formula & symmetry & system & theory & remark & result \\
\hline
Rh31W & #221 & - & revTPSS & - & D_calc 12.89 g/cc; D(E_F) 1.19 per eV per atom \\
CsAsSe3 & #4 & - & r2SCAN meta-GGA & - & calculated band gap E_g 1.66 eV \\
SnCoLi2O4 & #10 & - & HSE06 hybrid DFT & - & atomic volume 9.9 Å3/atom \\
In6Cu6Na & #71 & (101) surface & r2SCAN meta-GGA & - & surface formation energy 0.77 J m⁻² \\
Sn3Li4O8 & #166 & - & r2SCAN meta-GGA & - & ionisation energy of a hydrogen-like donor 52.0 meV; donor Bohr radius 11.4 Å; static dielectric constant for point-charge screening 12.3 \\
In2Ir2La & #129 & face: (0 0 1) & r2SCAN meta-GGA & - & area fraction of {001} facets in the Wulff shape 1.8 % \\
AlFe3Mn4 & #71 & neutral vacancy on the Mn sublattice (VMn) & r2SCAN meta-GGA & - & change in total cell magnetization due to one vacancy 3.27 Bohr magnetons \\
Rh5LaSi2 & #71 & - & r2SCAN meta-GGA & - & atomic volume 16.1 Å3/atom \\
Nb2Mn2Mg2O9 & #165 & - & r2SCAN meta-GGA & - & shear modulus of elasticity 66 GPa; elastic modulus (E) 173 GPa \\
AgHg2AlS4 & I-42m & - & r2SCAN+rVV10 & - & bulk modulus K 66 GPa \\
GaHf4C2 & #63 & (001) surface & r2SCAN meta-GGA & - & surface formation energy 2.19 J m⁻² \\
Ti4Ni4Ge7 & I4/mmm & (411) surface, no spin & r2SCAN meta-GGA & - & vacuum work function 4.66 eV \\
ZnLi2SiTe4 & #121 & - & HSE06 hybrid DFT & - & calculated smallest direct band-gap energy E_g,dir 1.82 eV \\
AgC2O2 & #14 & neutral vacancy on the O sublattice (VO), O-rich & r2SCAN+rVV10 & - & energy of formation 2.97 eV \\
Ga3CuAs2Te2 & #115 & (114) surface & HSE06, as a correction to r2SCAN+rVV10 & - & ionisation energy calculated with HSE06 5.00 eV; HSE06 electron affinity 3.91 eV \\
Zn4Zr3Mg & #139 & - & r2SCAN meta-GGA & 40% if the elements aren't told apart & fractional area of the dominant set of symmetry-equivalent faces on the Wulff polyhedron 29.5 % \\